Calculated properties

[r2SCAN] low-density a-InGaZnO4 model with ρ = 5.24 g·cm⁻³, O atom (bonded to 3 In; 3.78 Å from the defect) at interstitial H (charge -1; as H on metal; nearest metals Ga at 1.6 Å, In at 2.7 Å, Ga at 2.7 Å, Ga at 2.9 Å and Zn at 2.9 Å) (remark: not checked against measurements; a learned potential made the glass; usually not the lowest form at this charge; without the cell's charged background, about 0.2 eV higher per unit of positive charge; with the core hole its sign may differ): initial-state O 1s binding-energy shift (relative to its element's mean in the defect-free film) = 0.02 eV, initial-state O 1s binding-energy shift (relative to the same atom without the defect) = -0.11 eV